First-principles data

formula; system; method; remark; ⁷¹Ga C_Q [MHz]; asymmetry parameter η of the electric field gradient tensor
non-crystalline InGaZnO₄ formed by cooling at 3 kelvin per picosecond; "Ga atom (bonded to 5 O; to 6 O without the defect; 2.27 Å from the defect) at an O vacancy (charge +2; the missing O was bonded to 2 In and 2 Ga; nearest metals Ga at 2.0 Å, Ga at 2.3 Å, In at 2.5 Å, In at 2.5 Å and Ga at 3.0 Å)"; r2SCAN; "such values missed their lab check; a learned potential made the glass"; 13.3; 0.45